First-principles data

H diffusion along the coincidence interface of Rh(111) with N-terminated wurtzite AlN(000-1), near-coincidence 4:3 cell, rotated through 30°, AlN layer under -0.1% and -0.1% in-plane strain by RPBE (remark: the same calculation in r2SCAN missed its lab check; an idealized interface) → energy of the substitutional H above the most stable state of H there 0.18 eV, energy of the interstitial H above the most stable state of H there 0.00 eV
volume diffusion of hydrogen in ruthenium by RPBE+D4 (remark: the same calculation in r2SCAN missed its lab check) → energy of the substitutional H above the most stable state of H there 2.82 eV, energy of the interstitial H above the most stable state of H there 0.00 eV
in-plane H diffusion in the Σ5 (310)/[001] symmetric tilt GB of BCC W by DFT-PBEsol (remark: the same calculation in r2SCAN missed its lab check) → energy of the substitutional H above the most stable state of H there 2.20 eV, energy of the interstitial H above the most stable state of H there 0.00 eV
H diffusion along the coincidence interface of Ru(0001) with TiN(001), near-coincidence 16:11 cell, rotated through 4.3°, TiN layer under 3.1% and -0.2% in-plane strain by RPBE (remark: the same calculation in r2SCAN missed its lab check; an idealized interface) → energy of the substitutional H above the most stable state of H there 0.10 eV, energy of the interstitial H above the most stable state of H there 0.00 eV